Computed values

With HISS, we obtain for H interstitial near SiO2 on both polar faces of Al0.25Ga0.75N (a-SiO2, 1.0 Å from interface 1 on metal-polar Al0.25Ga0.75N(0001), 1 O neighbours for q = +1, 1 Ga neighbours for q = -1) (remark: one site in one model; a metastable level in HSE06; the H stays a proton, with its electrons on the stack's own atoms; the same calculation in HSE06 missed its lab check) an Et − Ev (+1/0), Al0.25Ga0.75N of 4.00 eV and an Et − Ev (0/-1), Al0.25Ga0.75N of 2.49 eV. With TASK, we obtain for an N vacancy with 2 H atoms added near the interface between Si3N4 and the polar faces of Al0.25Ga0.75N (interface 1, a-Si3N4 on the metal face of Al0.25Ga0.75N(0001), 1.2 Å into the Si3N4) (remark: one site in one model; one charge is only metastable; the same calculation in HSE06 missed its lab check) an Et − Ev (+1/0), Al0.25Ga0.75N of 3.73 eV. Calculations on N substituting for O near the interface of Al2O3 on Al0.25Ga0.75N(0001) (in a-Al2O3, 1.0 Å from interface 1 with the Ga face (0001) of Al0.25Ga0.75N, bonded to 2 Al and 1 Ga) with HSE (remark: one site in one model; the glass itself may hold the carrier; a nearby site is lower; a lower state of another sort isn't counted; includes a wider rearrangement of the stack; not converged with the cell's size; this method missed its lab check) yield an Et − Ev (+4/+3), Al0.25Ga0.75N of 0.46 eV, a trap level (+4/+3) below EC of Al0.25Ga0.75N of 3.26 eV, a defect level (+4/+3) above EV of a-Al2O3 of 0.77 eV, a depth of the (+4/+3) defect level below the conduction band edge of amorphous Al2O3 of 4.67 eV, an Et − Ev (+3/+2), Al0.25Ga0.75N of 0.66 eV and a trap level (+3/+2) below EC of Al0.25Ga0.75N of 3.05 eV.